{"compound": "La4CuZn", "space_group": "P4/mmm", "method": "MACE-MPA-0 (machine-learned potential)", "ΔEf [eV/atom]": -0.15}
{"compound": "HfTaW2Si2", "space_group": "Fmm2", "method": "DFT-r2SCAN", "ΔEf [eV/atom]": -0.38}
{"compound": "Ti2PdGe2", "space_group": "P4/mbm", "method": "DFT (LDA)", "ΔEf [eV/atom]": -0.69}
{"compound": "Sc6Sn2N", "space_group": "Fm-3m", "method": "r2SCAN+D3(BJ)-ATM", "ΔEf [eV/atom]": -0.96}
{"compound": "Ga2Al3As3Sb2", "space_group": "I-4m2", "method": "DFT-HSE06", "ΔEf [eV/atom]": -0.40}
{"compound": "Y2NBi", "space_group": "P4/nmm", "method": "r2SCAN+rVV10", "ΔEf [eV/atom]": -1.56}
{"compound": "Mg2Zn6SeSTe6", "space_group": "Cm", "method": "DFT-HSE06", "ΔEf [eV/atom]": -0.81}
{"compound": "Ir3Co4Pt", "space_group": "P4mm", "method": "DFT-r2SCAN", "ΔEf [eV/atom]": 0.06}
{"compound": "Rh2Pt5", "space_group": "C2/m", "method": "DFT-r2SCAN", "ΔEf [eV/atom]": -0.01}
{"compound": "Ba5SeS3Te", "space_group": "Cm", "method": "DFT-PBEsol", "ΔEf [eV/atom]": -2.03}
{"compound": "NbVMoAl", "space_group": "Ama2", "method": "BEEF-vdW", "ΔEf [eV/atom]": -0.17}
{"compound": "InAl6Sb7", "space_group": "R3m", "method": "DFT-PBEsol", "ΔEf [eV/atom]": -0.10}
{"compound": "BaCa2RuFe2O9", "space_group": "P3m1", "method": "r2SCAN+rVV10", "ΔEf [eV/atom]": -2.21}
{"compound": "NpPd2Si2", "space_group": "I4/mmm", "method": "PET-OMat-S (machine-learned potential)", "remark": "not the ground state", "ΔEf [eV/atom]": -0.63}
{"compound": "Ru2CoAl2", "space_group": "I4/mmm", "method": "PET-OMat-S (machine-learned potential)", "ΔEf [eV/atom]": -0.23}
{"compound": "In2Ga2Te3S3", "space_group": "Cm", "method": "r2SCAN+D3(BJ)", "ΔEf [eV/atom]": -0.55}
{"compound": "Pd2Au6Al", "space_group": "C2/m", "method": "DFT-r2SCAN", "ΔEf [eV/atom]": -0.24}
{"compound": "Ge2C3", "space_group": "Cm", "method": "DFT-r2SCAN", "ΔEf [eV/atom]": 0.61}
{"compound": "Zr4I8BrCl3", "space_group": "Cm", "method": "MACE-MPA-0 (machine-learned potential)", "remark": "doubtful: it includes the strain energy of another functional's geometry", "ΔEf [eV/atom]": -1.37}
{"compound": "Ti3Pt2Ni", "space_group": "P21/m", "method": "DFT-HSE06", "remark": "doubtful: it includes the strain energy of another functional's geometry", "ΔEf [eV/atom]": -0.82}
{"compound": "La2RhCo3As4", "space_group": "P-4m2", "method": "DFT-PBEsol", "ΔEf [eV/atom]": -0.87}
{"compound": "Pt3Ni", "space_group": "Pmmm", "method": "DFT (LDA)", "remark": "doubtful: it includes the strain energy of another functional's geometry", "ΔEf [eV/atom]": 0.01}
{"compound": "TiVNi2Si2Ge2", "space_group": "Fmmm", "method": "DFT-r2SCAN", "ΔEf [eV/atom]": -0.26}
{"compound": "TiMoAl2", "space_group": "Imm2", "method": "DFT (LDA)", "remark": "doubtful: it includes the strain energy of another functional's geometry", "ΔEf [eV/atom]": -0.27}